## CdHgBeZnS4 in Cm
LDA results
remark: doubtful: it includes the strain energy of another functional's geometry
energy relative to the composition-weighted average of CdHgZn$_2$S$_4$ and CdHgBe$_2$S$_4$ in their P3m1 forms: -3.136 meV atom⁻¹